Zn3CdS2Se2 [No. 8] by GGA-PBEsol -> speed of sound (shear waves, polycrystal) 2.301 km s⁻¹, elastic Debye temperature θD 273.7 K
Co-Ni-Al compound Co4Ni2Al9 [No. 146] by MEAM (force field) -> speed of sound (shear waves, polycrystal) 3.688 km s⁻¹, elastic Debye temperature θD 509.6 K
Hf2Fe3Sn [P63/mmc] by GGA-PBEsol -> speed of sound (shear waves, polycrystal) 2.698 km s⁻¹, elastic Debye temperature θD 361.9 K
niobium molybdenum chromium carbide NbMoCr3C2 [No. 8] by PET-OMat-S (machine-learned potential) -> speed of sound (shear waves, polycrystal) 3.724 km s⁻¹, elastic Debye temperature θD 561.5 K
La-Y-Ni compound La3YNi14 [No. 160] by MACE-MPA-0 (machine-learned potential) -> speed of sound (shear waves, polycrystal) 2.437 km s⁻¹, elastic Debye temperature θD 330.4 K
Ag4Y4Se3STe4 [No. 8] by MACE-MPA-0 (machine-learned potential) -> speed of sound (shear waves, polycrystal) 1.543 km s⁻¹, elastic Debye temperature θD 171.9 K
K3RbLi4Te4 [I4mm] by GGA-PBEsol -> speed of sound (shear waves, polycrystal) 1.868 km s⁻¹, elastic Debye temperature θD 199.6 K
Sn8Co4Rh4Sr3Ba [No. 107] by PET-OMat-S (machine-learned potential) -> speed of sound (shear waves, polycrystal) 1.949 km s⁻¹, elastic Debye temperature θD 232.5 K
Ba-Ca-Pt-Cu compound Ba3CaPt6Cu2 [No. 160] by r²SCAN -> speed of sound (shear waves, polycrystal) 1.738 km s⁻¹, elastic Debye temperature θD 213.5 K
BeCs4AsP [No. 160] by r²SCAN -> speed of sound (shear waves, polycrystal) 1.327 km s⁻¹, elastic Debye temperature θD 126.9 K
AlMg2NaSe2S2 [No. 42] by GGA-PBEsol -> speed of sound (shear waves, polycrystal) 2.127 km s⁻¹, elastic Debye temperature θD 246.8 K
Fr-Rb-Cu-Ag compound Fr3RbCuAg3 [No. 69] by GGA-PBEsol -> speed of sound (shear waves, polycrystal) 1.000 km s⁻¹, elastic Debye temperature θD 97.45 K
Ba-Au-Tl-In compound Ba2Au6Tl3In3 [No. 6] by SevenNet-l3i5 (machine-learned potential) -> speed of sound (shear waves, polycrystal) 0.841 km s⁻¹, elastic Debye temperature θD 94.68 K
barium magnesium lead germanide Ba4Mg4PbGe3 [No. 107] by PET-OMAD-S (machine-learned potential) -> speed of sound (shear waves, polycrystal) 2.008 km s⁻¹, elastic Debye temperature θD 215.1 K
KCs5H4F2 [No. 12] by PET-MAD-S 1.6 (machine-learned potential) -> speed of sound (shear waves, polycrystal) 1.531 km s⁻¹, elastic Debye temperature θD 165.2 K
barium strontium copper arsenide Ba2SrCu3As3 [No. 155] by PET-MAD-S 1.6 (machine-learned potential) -> speed of sound (shear waves, polycrystal) 2.446 km s⁻¹, elastic Debye temperature θD 278.6 K